With PBE, we obtain for hexagonal TaFe3B2 (P6/mmm, #191) (non-spin-polarized) a bulk modulus of 283 GPa. Calculations on rhombohedral ordered Ba0.5Sr0.5S (R-3m, #166) (compare: mixture) with LDA yield a volume in LDA of 28.21 Å³ per atom and a formation energy in LDA of -2.220 eV per atom. Calculations on monoclinic ThHfBr2Cl6 (C2, #5) with r2SCAN+rVV10 yield a density of 4.51 g/cm³, an energy above competing phases of 80 meV/atom and a cohesive energy of 4.54 eV/atom. With r2SCAN+U, we obtain for monoclinic CuCo4O5 (C2/m, #12) a largest atomic moment of 2.57 μB, a magnetisation of 0.00 T and a lead of parallel spins over the best other order of -64 meV per magnetic atom. Calculations on orthorhombic V2Pt3 (Pmm2, #25) with r2SCAN+D4 yield an energy of formation of -0.6 eV/atom. With r²SCAN, we obtain for tetragonal zinc molybdate (ZnMoO4) (I-4, #82) a net moment of 0.0 μB/atom. With PBE, we obtain for hexagonal Ti2VB6 (P6/mmm, #191) a volume of 8 Å³/atom. Calculations on tetragonal lithium hydroxide (LiOH) (P4/nmm, #129) with G0W0@r2SCAN yield a computed excess of the least direct gap over the band gap by G0W0, before the exciton of 0.00 eV. Calculations on rhombohedral Co2Ni6Al5Si3 (R3, #146) with PBE yield a volume of 12 Å³/atom. With r2SCAN+U, we obtain for monoclinic Fr2KMnO4 (P21/m, #11) a density of 5.65 g/cm³. Calculations on monoclinic SrMgSi2O6 (C2/c, #15) with PBE yield a net moment of 0.0 μB/atom. With r²SCAN, we obtain for Hf8Pd11 (P4/mmm) a net moment of 0.0 μB/atom. Calculations on cubic GdMg7 (Fm-3m, #225) with r²SCAN yield a volume of 25 Å³/atom. With r2SCAN+U, we obtain for triclinic V2F9 (P1, #1) a computed least direct gap of 0.13 eV. With HSE06, we obtain for BaTlAsP6 (P21/m) a computed least direct gap of 2.00 eV. Calculations on rhombohedral beryllium diboride (BeB2) (R3m, #160) with PBE yield a net moment of 0.0 μB/atom. Calculations on trigonal CaSn2 (P-3m1, #164) with r²SCAN yield a computed band gap of 0.0 eV. With HSEsol, we obtain for NaYSe2 (R-3m) a computed least direct gap of 3.66 eV, a density of 4.50 g/cm³ and an energy above competing phases of -146 meV/atom. With r2SCAN+rVV10, we obtain for KTl2GaF6 (R-3) a bulk modulus of 46 GPa. With HSE06, we obtain for LaAuO3 (C2/m) a net moment of 0.0 μB/atom. With r2SCANh, we obtain for Mg3P2Te (P6322) an energy of formation of -0.6 eV/atom. Calculations on monoclinic NaLi2DyI6 (C2, #5) with r2SCAN+rVV10 yield a density of 4.37 g/cm³ and an energy above competing phases of 27 meV/atom. With HSE06, we obtain for Cr2VO6 (P21) a band gap by HSE06 of 0.73 eV. Calculations on monoclinic Rb2K4O3 (C2/m, #12) with r²SCAN yield a density of 3.02 g/cm³, an energy above competing phases of 6 meV/atom and a cohesive energy of 2.62 eV/atom.